## clean Ru(0001) surface, reaction Ru(tmm)(CO)3 → Ru(tmm)(CO)2* + CO* (Ru(tmm)(CO)3 = tricarbonyl(trimethylenemethane)ruthenium) at a full inhibitor layer of acetic acid (bound by AcOH → C2H3O2* + ½ H2; 7.6 per nm²), supercell area 1.57 nm², p$_{gas}$ = 10 Pa
transition-state theory on r2SCAN+rVV10 results
remark: not checked against measurements; a surface atom is drawn up, over an unknown barrier; from a constrained structure, not a true saddle; its electronic state is in doubt; other bonds change too; with estimated vibrations
log10 of the attempt frequency for reaction from the adsorbed state in s⁻¹ at 250 °C: 12.5
log10 of the rate constant from the adsorbed state in s⁻¹ at 250 °C: -45.4

## amorphous HfO$_{2}$ with 6.7 OH per 100 Å² of surface, reaction O-H* + HfCp2Cl2 → O-Hf(C5H5)Cl2* + CpH (HfCp2Cl2 = dichlorobis(cyclopentadienyl)hafnium) at a full inhibitor layer of aniline (bound by aniline + OH* → C6H6N* + H2O; 4.2 per nm²), less one molecule per cell,, supercell area 1.19 nm², p$_{gas}$ = 10 Pa
transition-state theory on r2SCAN+rVV10 results
remark: not checked against measurements; from a constrained structure, not a true saddle; one patch of a glass that a learned potential made; with estimated vibrations
log10 of the attempt frequency for reaction from the adsorbed state in s⁻¹ at 250 °C: 11.6
log10 of the rate constant from the adsorbed state in s⁻¹ at 250 °C: -11.8

## Mo native oxide, modeled as a-MoO$_{3}$ with 4.1 OH/nm², reaction Hf(NMe2)4 → Hf(NMe2)3* + NMe2* (Hf(NMe2)4 = tetrakis(dimethylamido)hafnium) at a full inhibitor layer of ethanol (bound by EtOH + OH* → C2H5O* + H2O; 3.4 per nm²), less one molecule per cell,, supercell area 1.46 nm², p$_{gas}$ = 10 Pa
transition-state theory on r2SCAN+rVV10 results
remark: not checked against measurements; a structure isn't fully relaxed; from a constrained structure, not a true saddle; one patch of a glass that a learned potential made; with estimated vibrations
log10 of the attempt frequency for reaction from the adsorbed state in s⁻¹ at 250 °C: 11.2
log10 of the rate constant from the adsorbed state in s⁻¹ at 250 °C: 5.7

## amorphous SiO2 with 4.1 OH per nm², reaction Mo(CO)6 → Mo(CO)5* + CO at a full inhibitor layer of trimethoxy(propyl)silane (bound by Si(nPr)(OMe)3 + H* → SiC5H13O2* + CH4O; 2.8 per nm²), 1.45 nm² cell, gas at 10 Pa
transition-state theory on r2SCAN+rVV10 results
remark: not checked against measurements; from a constrained structure, not a true saddle; one patch of a glass that a learned potential made; the slab has a lower form; with estimated vibrations
log10 of the attempt frequency for reaction from the adsorbed state in s⁻¹ at 250 °C: 12.1
log10 of the rate constant from the adsorbed state in s⁻¹ at 250 °C: -22.4

## clean W(110) surface, reaction [C2H5O]* + HfCp(NMe2)3 → NMe2* + [C2H5O]Hf(C5H5)(NMe2)2 (HfCp(NMe2)3 = (cyclopentadienyl)tris(dimethylamido)hafnium) at a full inhibitor layer of ethanol (bound by EtOH → C2H5O* + ½ H2; 6.7 per nm²), less one molecule per cell,, supercell area 1.48 nm², p$_{gas}$ = 10 Pa
transition-state theory on r2SCAN+rVV10 results
remark: not checked against measurements; a structure isn't fully relaxed; from a constrained structure, not a true saddle; the reference layer relaxed to a lower form; with estimated vibrations
log10 of the attempt frequency for reaction from the adsorbed state in s⁻¹ at 250 °C: 8.2
log10 of the rate constant from the adsorbed state in s⁻¹ at 250 °C: -28.2

## clean Pt(111) surface, reaction Hf(NMe2)4 → C8H23HfN4* + H* (by C-H scission; Hf(NMe2)4 = tetrakis(dimethylamido)hafnium) at a full inhibitor layer of acetylacetone (enol) (bound by Hacac → C5H7O2* + ½ H2; 2.4 per nm²), supercell area 1.67 nm², p$_{gas}$ = 10 Pa
transition-state theory on r2SCAN+rVV10 results
remark: not checked against measurements; with estimated vibrations
log10 of the attempt frequency for reaction from the adsorbed state in s⁻¹ at 250 °C: 13.1
log10 of the rate constant from the adsorbed state in s⁻¹ at 250 °C: 7.9

## clean Cu(111) surface, reaction Ru(tmm)(CO)3 → Ru(tmm)(CO)2* + CO* (Ru(tmm)(CO)3 = tricarbonyl(trimethylenemethane)ruthenium) at a full inhibitor layer of butanethiol (bound by BuSH → C4H9S* + ½ H2; 6.1 per nm²), less one molecule per cell,, supercell area 1.48 nm², p$_{gas}$ = 10 Pa
transition-state theory on r2SCAN+rVV10 results
remark: not checked against measurements; from a constrained structure, not a true saddle; the inhibitors move aside, over an unknown barrier; with estimated vibrations
log10 of the attempt frequency for reaction from the adsorbed state in s⁻¹ at 250 °C: 13.0
log10 of the rate constant from the adsorbed state in s⁻¹ at 250 °C: -10.4

## clean TiN(100), reaction [C2F3O2]* + Ru(EtCp)2 → EtCp* + [C2F3O2]Ru(EtCp)* (Ru(EtCp)2 = bis(ethylcyclopentadienyl)ruthenium) at a full inhibitor layer of CF3COOH (bound by CF3COOH → C2O2F3* + ½ H2; 5.6 per nm²), supercell area 1.78 nm², p$_{gas}$ = 10 Pa
transition-state theory on r2SCAN+rVV10 results
remark: not checked against measurements; from a constrained structure, not a true saddle; with estimated vibrations
log10 of the attempt frequency for reaction from the adsorbed state in s⁻¹ at 250 °C: 13.5
log10 of the rate constant from the adsorbed state in s⁻¹ at 250 °C: -57.2

## NH$_{2}$/NH-terminated amorphous Si$_{3}$N$_{4}$ (4.3 NH$_{2}$/nm², 4.3 NH/nm²), reaction [C4H7O2]* + Ru(EtCp)2 → EtCp* + [C4H7O2]Ru(EtCp) (Ru(EtCp)2 = bis(ethylcyclopentadienyl)ruthenium) at a full inhibitor layer of butanoic acid (bound by nPrCOOH + NH2* → C4H7O2* + NH3; 4.3 per nm²), less one molecule per cell,, supercell area 1.16 nm², p$_{gas}$ = 10 Pa
transition-state theory on r2SCAN+rVV10 results
remark: not checked against measurements; from a constrained structure, not a true saddle; its edge-sharing tetrahedra may be unusually reactive; one patch of a glass that a learned potential made; the slab has a lower form; with estimated vibrations
log10 of the attempt frequency for reaction from the adsorbed state in s⁻¹ at 250 °C: 12.9
log10 of the rate constant from the adsorbed state in s⁻¹ at 250 °C: -38.0

## amorphous Al$_{2}$O$_{3}$ with 7.2 OH per 100 Å² of surface, reaction [C6H4N3]* + MoO2Cl2 → Cl* + [C6H4N3]MoO2Cl at a full inhibitor layer of benzotriazole (bound by benzotriazole + OH* → C6H4N3* + H2O; 3.6 per nm²), supercell area 1.11 nm², p$_{gas}$ = 10 Pa
transition-state theory on r2SCAN+rVV10 results
remark: not checked against measurements; from a constrained structure, not a true saddle; one patch of a glass that a learned potential made; the slab has a lower form; the top may be a constrained point on the way into the layer; with estimated vibrations
log10 of the attempt frequency for reaction from the adsorbed state in s⁻¹ at 400 °C: 11.3
log10 of the rate constant from the adsorbed state in s⁻¹ at 400 °C: -3.4

## amorphous Ta$_{2}$O$_{5}$ with 4.7 OH per 100 Å² of surface, reaction O-[C4H12NSi]* + MoCl5 → O-MoCl4* + [C4H12NSi]Cl at a full inhibitor layer of bis(dimethylamino)dimethylsilane (bound by SiMe2(NMe2)2 + H* → SiC4H12N* + C2H7N; 3.1 per nm²), less one molecule per cell,, supercell area 1.27 nm², p$_{gas}$ = 10 Pa
transition-state theory on r2SCAN+rVV10 results
remark: not checked against measurements; an unconfirmed saddle; one patch of a glass that a learned potential made; other bonds change too; the adsorbed precursor is ionized, so this holds only at about one per cell; the slab has a lower form; with estimated vibrations
log10 of the attempt frequency for reaction from the adsorbed state in s⁻¹ at 400 °C: 11.4
log10 of the rate constant from the adsorbed state in s⁻¹ at 400 °C: -1.0

## hydroxylated m-ZrO$_{2}$($\bar{1}$11) with 4.5 bridging OH/nm², reaction [C6H6N]* + Ru(tmm)(CO)3 → [C6H6N]Ru(tmm)(CO)2* + CO (Ru(tmm)(CO)3 = tricarbonyl(trimethylenemethane)ruthenium) at a full inhibitor layer of aniline (bound by aniline + OH* → C6H6N* + H2O; 2.3 per nm²), less one molecule per cell,, supercell area 1.33 nm², p$_{gas}$ = 10 Pa
transition-state theory on r2SCAN+rVV10 results
remark: not checked against measurements; an unconfirmed saddle; with estimated vibrations
log10 of the attempt frequency for reaction from the adsorbed state in s⁻¹ at 250 °C: 13.1
log10 of the rate constant from the adsorbed state in s⁻¹ at 250 °C: -7.0

## native copper oxide modeled as Cu$_{2}$O(100) with 5.6 bridging OH nm⁻², reaction O-[C3H9Si]* + Ru(EtCp)2 → O-Ru(EtCp)* + [C3H9Si]EtCp (Ru(EtCp)2 = bis(ethylcyclopentadienyl)ruthenium) at a full inhibitor layer of (dimethylamino)trimethylsilane (bound by SiMe3(NMe2) + H* → SiC3H9* + C2H7N; 2.8 per nm²), less one molecule per cell,, supercell area 1.43 nm², p$_{gas}$ = 10 Pa
transition-state theory on r2SCAN+rVV10 results
remark: not checked against measurements; from a constrained structure, not a true saddle; with estimated vibrations
log10 of the attempt frequency for reaction from the adsorbed state in s⁻¹ at 250 °C: 13.0
log10 of the rate constant from the adsorbed state in s⁻¹ at 250 °C: -35.5

## clean Mo(110) surface, reaction Mo(PhEt)2 → Mo(PhEt)* + PhEt* (Mo(PhEt)2 = bis(ethylbenzene)molybdenum) at a full inhibitor layer of butanethiol (bound by BuSH → C4H9S* + ½ H2; 5.9 per nm²), supercell area 1.54 nm², p$_{gas}$ = 10 Pa
transition-state theory on r2SCAN+rVV10 results
remark: not checked against measurements; a surface atom is drawn up, over an unknown barrier; from a constrained structure, not a true saddle; the top may be a constrained point on the way into the layer; with estimated vibrations
log10 of the attempt frequency for reaction from the adsorbed state in s⁻¹ at 250 °C: 12.5
log10 of the rate constant from the adsorbed state in s⁻¹ at 250 °C: -77.7